Calculated properties

Compound, System, Method, Remark, Result
gaseous PMe3, name: trimethylphosphine, G0W0@ωB97X-D3(BJ)//ωB97X-D3(BJ), -, "BE of occupied level 1 (levels counted from the highest, degeneracies grouped) 8.7 eV; BE of occupied level 2 (levels counted from the highest, degeneracies grouped) 11.7 eV; BE of occupied level 3 (levels counted from the highest, degeneracies grouped) 13.7 eV; BE of occupied level 4 (levels counted from the highest, degeneracies grouped) 14.0 eV; BE of occupied level 5 (levels counted from the highest, degeneracies grouped) 14.8 eV; BE of occupied level 6 (levels counted from the highest, degeneracies grouped) 15.2 eV"
gaseous ZrCl4(NMe3), name: tetrachloro(trimethylamine)zirconium, G0W0@ωB97X-D3(BJ)//ωB97X-D3(BJ), not checked against measurements, "BE of occupied level 1 (levels counted from the highest, degeneracies grouped) 11.0 eV; BE of occupied level 2 (levels counted from the highest, degeneracies grouped) 11.0 eV; BE of occupied level 3 (levels counted from the highest, degeneracies grouped) 11.6 eV; BE of occupied level 4 (levels counted from the highest, degeneracies grouped) 12.0 eV; BE of occupied level 5 (levels counted from the highest, degeneracies grouped) 12.4 eV; BE of occupied level 6 (levels counted from the highest, degeneracies grouped) 12.8 eV"
gaseous MoCl5(NiPr2), name: pentachloro(diisopropylamido)molybdenum, G0W0@ωB97X-D3(BJ)//ωB97X-D3(BJ), not checked against measurements; spin-contaminated, "BE of occupied level 1 (levels counted from the highest, degeneracies grouped) 9.0 eV; BE of occupied level 2 (levels counted from the highest, degeneracies grouped) 10.2 eV; BE of occupied level 3 (levels counted from the highest, degeneracies grouped) 10.4 eV; BE of occupied level 4 (levels counted from the highest, degeneracies grouped) 10.4 eV; BE of occupied level 5 (levels counted from the highest, degeneracies grouped) 10.8 eV; BE of occupied level 6 (levels counted from the highest, degeneracies grouped) 10.8 eV"
gaseous Al(NH2)2, name: diamidoaluminium, G0W0@ωB97X-D3(BJ)//ωB97X-D3(BJ), not checked against measurements, "BE of occupied level 1 (levels counted from the highest, degeneracies grouped) 8.0 eV; BE of occupied level 2 (levels counted from the highest, degeneracies grouped) 9.5 eV; BE of occupied level 3 (levels counted from the highest, degeneracies grouped) 10.3 eV; BE of occupied level 4 (levels counted from the highest, degeneracies grouped) 13.4 eV; BE of occupied level 5 (levels counted from the highest, degeneracies grouped) 15.0 eV; BE of occupied level 6 (levels counted from the highest, degeneracies grouped) 15.3 eV"
gaseous Ni(CO)3(NMe3), name: tricarbonyl(trimethylamine)nickel, G0W0@ωB97X-D3(BJ)//ωB97X-D3(BJ), not checked against measurements, "BE of occupied level 1 (levels counted from the highest, degeneracies grouped) 7.4 eV; BE of occupied level 2 (levels counted from the highest, degeneracies grouped) 7.5 eV; BE of occupied level 3 (levels counted from the highest, degeneracies grouped) 8.4 eV; BE of occupied level 4 (levels counted from the highest, degeneracies grouped) 10.6 eV; BE of occupied level 5 (levels counted from the highest, degeneracies grouped) 13.5 eV; BE of occupied level 6 (levels counted from the highest, degeneracies grouped) 13.9 eV"
gaseous BH2(NMe3), name: dihydrido(trimethylamine)boron, G0W0@ωB97X-D3(BJ)//ωB97X-D3(BJ), not checked against measurements, "BE of occupied level 1 (levels counted from the highest, degeneracies grouped) 5.8 eV; BE of occupied level 2 (levels counted from the highest, degeneracies grouped) 10.8 eV; BE of occupied level 3 (levels counted from the highest, degeneracies grouped) 11.1 eV; BE of occupied level 4 (levels counted from the highest, degeneracies grouped) 11.8 eV; BE of occupied level 5 (levels counted from the highest, degeneracies grouped) 12.0 eV; BE of occupied level 6 (levels counted from the highest, degeneracies grouped) 13.9 eV"
gaseous BF3(OMe2), name: (dimethyl ether)trifluoroboron, G0W0@ωB97X-D3(BJ)//ωB97X-D3(BJ), -, "BE of occupied level 1 (levels counted from the highest, degeneracies grouped) 12.6 eV; BE of occupied level 2 (levels counted from the highest, degeneracies grouped) 14.0 eV; BE of occupied level 3 (levels counted from the highest, degeneracies grouped) 14.4 eV; BE of occupied level 4 (levels counted from the highest, degeneracies grouped) 15.2 eV; BE of occupied level 5 (levels counted from the highest, degeneracies grouped) 15.3 eV; BE of occupied level 6 (levels counted from the highest, degeneracies grouped) 15.7 eV"
gaseous cyclohexene, -, G0W0@ωB97X-D3(BJ)//ωB97X-D3(BJ), -, "BE of occupied level 1 (levels counted from the highest, degeneracies grouped) 9.3 eV; BE of occupied level 2 (levels counted from the highest, degeneracies grouped) 11.1 eV; BE of occupied level 3 (levels counted from the highest, degeneracies grouped) 11.5 eV; BE of occupied level 4 (levels counted from the highest, degeneracies grouped) 11.9 eV; BE of occupied level 5 (levels counted from the highest, degeneracies grouped) 13.4 eV; BE of occupied level 6 (levels counted from the highest, degeneracies grouped) 13.4 eV"
gaseous Zr(NH2)3, name: triamidozirconium, G0W0@ωB97X-D3(BJ)//ωB97X-D3(BJ), not checked against measurements, "BE of occupied level 1 (levels counted from the highest, degeneracies grouped) 5.7 eV; BE of occupied level 2 (levels counted from the highest, degeneracies grouped) 9.2 eV; BE of occupied level 3 (levels counted from the highest, degeneracies grouped) 9.7 eV; BE of occupied level 4 (levels counted from the highest, degeneracies grouped) 12.3 eV; BE of occupied level 5 (levels counted from the highest, degeneracies grouped) 13.1 eV; BE of occupied level 6 (levels counted from the highest, degeneracies grouped) 15.9 eV"
gaseous Al(O2CH)2, name: bis(formato)aluminium, G0W0@ωB97X-D3(BJ)//ωB97X-D3(BJ), not checked against measurements, "BE of occupied level 1 (levels counted from the highest, degeneracies grouped) 7.9 eV; BE of occupied level 2 (levels counted from the highest, degeneracies grouped) 12.4 eV; BE of occupied level 3 (levels counted from the highest, degeneracies grouped) 12.6 eV; BE of occupied level 4 (levels counted from the highest, degeneracies grouped) 13.1 eV; BE of occupied level 5 (levels counted from the highest, degeneracies grouped) 14.6 eV; BE of occupied level 6 (levels counted from the highest, degeneracies grouped) 14.9 eV"
gaseous ZnEt(OiPr), name: ethyl(isopropoxo)zinc, G0W0@ωB97X-D3(BJ)//ωB97X-D3(BJ), -, "BE of occupied level 1 (levels counted from the highest, degeneracies grouped) 9.5 eV"
gaseous RhF2(OH), name: difluoro(hydroxo)rhodium, G0W0@ωB97X-D3(BJ)//ωB97X-D3(BJ), not checked against measurements, "BE of occupied level 1 (levels counted from the highest, degeneracies grouped) 10.8 eV; BE of occupied level 2 (levels counted from the highest, degeneracies grouped) 11.4 eV; BE of occupied level 3 (levels counted from the highest, degeneracies grouped) 11.4 eV; BE of occupied level 4 (levels counted from the highest, degeneracies grouped) 11.5 eV; BE of occupied level 5 (levels counted from the highest, degeneracies grouped) 12.1 eV; BE of occupied level 6 (levels counted from the highest, degeneracies grouped) 12.3 eV"